Computed values

Within DD-r2SCAN, Be on Si's site in diamond cubic Si in Fd-3m (net spin 0 μB at charge 0 and 1 μB at charge -1) (remark: the spin is unsure; depends on the cell's size; such values missed their lab check) is found to have a PL FWHM (0 K, electron capture, initial charge 0) of 0.02 eV and an emission linewidth at 0 K for hole capture by the -1 charge state of 0.03 eV. Within DD-r2SCAN, the point defect Ga_Si in quartz (silicon dioxide) in P3221, #154 (net magnetization 2 μB (q = +1), 1 μB (q = 0), metastable geometry for q = 0) (remark: such values missed their lab check) is found to have a PL FWHM (0 K, electron capture, initial charge +1) of 0.74 eV. Within DD-r2SCAN, Zr on Hf's site in monoclinic HfO2 in P21/c (net spin 0 μB at charge 0 and 1 μB at charge -1) (remark: the host also self-traps holes; such values missed their lab check) is found to have an emission linewidth at 0 K for hole capture by the -1 charge state of 0.55 eV. Ca_Ga–Va_N in gallium(III) nitride (total magnetization (μB): 1 for q = +1, 0 for q = 0) was studied in HISS (remark: such values missed their lab check), where its PL FWHM (0 K, electron capture, initial charge +1) equals 0.42 eV. Within r²SCAN, Cu on Si's site in 4H-SiC in P63mc (on the hexagonal site of Si, net spin 2 μB at charge -1 and 1 μB at charge -2) (remark: such values missed their lab check) is found to have a PL FWHM (0 K, electron capture, initial charge -1) of 0.32 eV and an emission linewidth at 0 K for hole capture by the -2 charge state of 0.32 eV. Interstitial Ti in β-Si3N4 in P63/m (net spin 2 μB at charge +2 and 3 μB at charge +1) was studied in DD-r2SCAN (remark: such values missed their lab check), where its PL FWHM (0 K, electron capture, initial charge +2) equals 0.53 eV and its emission linewidth at 0 K for hole capture by the +1 charge state equals 0.55 eV. Within r²SCAN, the point defect Sb_Al in alpha-aluminum oxide in R-3c, #167 (net magnetization 1 μB (q = -3), 0 μB (q = -4), metastable geometry for q = -4) (remark: one charge is never the lowest (negative U); an unsure charge correction; one charge would lose its carrier to a band; such values missed their lab check) is found to have an emission linewidth at 0 K for hole capture by the -4 charge state of 0.68 eV. Within r²SCAN, the point defect Va_O in m-zirconium dioxide (4-fold Zr-coordinated O site, mean distance 2.21 Å, total magnetic moment 0 μB for q = 0 and 1 μB for q = -1) (remark: the host also self-traps holes; such values missed their lab check) is found to have an emission linewidth at 0 K for hole capture by the -1 charge state of 0.46 eV.